formula  space group  case  theory  remark  result
stepped (0001) surface of 4H-SiC (bilayer step height), all other surface sites capped by H  -  reaction C2H2(g) → C2H2* (addition to dangling bonds; one C atom bonds to each site) at two neighbouring atoms of a step's edge (bare C and bare C), A = 2.62 nm² per surface cell  transition-state theory on HSE06-D3(BJ)//r2SCAN+rVV10  r2SCAN+rVV10 missed its lab check on barriers; a spin crossing wasn't calculated  log10 of the rate of crossing the barrier in s⁻¹ (from the gas at 1 Torr, per free site, 1100 °C) 3.0; log10 of the rate of crossing the barrier in s⁻¹ (from the gas at 1 Torr, per free site, 1350 °C) 3.2; log10 of the rate of crossing the barrier in s⁻¹ (from the gas at 1 Torr, per free site, 1600 °C) 3.3
gas-phase reaction Li(hfac) → Li + hfac  -  hfac: hexafluoroacetylacetonato  a collision-limit estimate on ωB97M-V//PBE0-D3(BJ)  not checked against measurements  log10 of an upper bound on the high-pressure rate constant in s⁻¹ (200 °C) -41.3; log10 of an upper bound on the high-pressure rate constant in s⁻¹ (300 °C) -31.0; log10 of an upper bound on the high-pressure rate constant in s⁻¹ (400 °C) -23.8
Si  Fd-3m  Frank partial of interstitial type, Burgers vector 1/3⟨111⟩, line along ⟨110⟩, fault plane (111), core structure: 5/7 ring, with every atom fourfold, dipole array with cores 19 Å apart  r²SCAN  not checked against measurements  shortest Si-Si bond (at the core) 2.26 Å; longest Si-Si bond (at the core) 2.54 Å
NiSi  Pnma  F at a vacancy trap on the Ni sublattice, F in 2-fold Si coordination  r²SCAN  -  shortest F-Si distance 1.81 Å; distance of F from the nearest ideal Ni site (a vacated one) 1.05 Å